DFT results

Interstitial O paired with P substituting for C (O_i–P_C) in 4H-carborundum in P63mc was studied in HSE06 hybrid DFT, where its binding energy (positive if they attract) (Fermi level at the conduction band's bottom) equals 0.96 eV and its binding energy (positive if they attract) (between neutral defects) equals 0.01 eV.
La on Hf's site next to Si on Hf's site in HfSiO4 in I41/amd was studied in HSE06 hybrid DFT (remark: the host may rearrange around Si_Hf(+2)), where its binding energy (positive if they attract) (Fermi level at the valence band's top) equals 0.46 eV.